DFT (r2SCAN) run on WO2Cl2 (tungsten dichloride dioxide) (space group Cc), nanosheet, 1L finished: electron affinity = 5.85 eV
sX-LDA run on Hf3S2SeTe3 (space group P31m), nanosheet, 1L (remark: doubtful: this k-mesh is coarse for a metal) finished: electron affinity = 4.99 eV